Simulation summary

* GaHf<sub>3</sub>N<sub>2</sub> in #194: r2SCAN+rVV10 bulk modulus 202 GPa
* Ca<sub>8</sub>Cr<sub>3</sub>IrV<sub>4</sub>O<sub>24</sub> in #2: r2SCAN+U density 4.86 g/cm³
* TiNb<sub>2</sub>O<sub>3</sub> in #123: Meep, on r2SCAN+U wire-grid extinction ratio at 365 nm 21.3 dB, wire-grid transmittance at 365 nm 64 %
* SmBiAl<sub>2</sub>Mo<sub>2</sub>O<sub>12</sub> in #7: r2SCAN+U energy of formation -2.6 eV per atom
* Al<sub>2</sub>CrTi<sub>2</sub>O<sub>8</sub> in #7: r2SCAN+U theoretical least direct gap 0.57 eV
* MgSnP<sub>2</sub> in #115, (112) slab: r2SCAN meta-GGA surface energy 0.8 J/m²
* MnTi<sub>2</sub>O<sub>6</sub> in #58, (100) slab: r2SCAN meta-GGA surface energy 0.9 J/m²
* TlScO<sub>3</sub> in #161: r2SCAN meta-GGA volume 13 Å³ per atom
* Ru<sub>2</sub>Si in #225, (100) slab: r2SCAN meta-GGA work function 4.7 eV
* LiSrB<sub>2</sub> in #139: r2SCAN+rVV10 energy of formation -0.1 eV per atom
* Mg<sub>5</sub>Al<sub>6</sub>O<sub>14</sub> in #10: a learned potential, on a structure that the potential relaxed and DFT didn't volume by a learned potential, on a structure that it relaxed and DFT didn't 9.22 Å³ per atom, formation energy by a learned potential, on a structure that it relaxed and DFT didn't -3.291 eV per atom, energy above rivals by a learned potential, on a structure that it relaxed and DFT didn't 89 meV per atom
* TaSiAs in P4/nmm, spin-orbit: if heavy: the Boltzmann equation for a metal (r2SCAN, scaled by Ziman's formula, with PBEsol's spin-orbit correction) phonon-limited resistivity at 77 K by Ziman's formula in r2SCAN, with any correction for spin-orbit coupling 8.32 μΩ cm
* RbCdInSe<sub>3</sub> in #15: HSE06 hybrid DFT theoretical band gap 2.3 eV
* BaB<sub>2</sub>C<sub>16</sub> in #12: r2SCAN meta-GGA net moment 0.0 μB per atom
* Pt<sub>2</sub>S<sub>3</sub> in #166: r2SCAN+rVV10 energy of formation -0.4 eV per atom
* Na<sub>3</sub>C<sub>4</sub>S in #71: r2SCAN meta-GGA net moment 0.0 μB per atom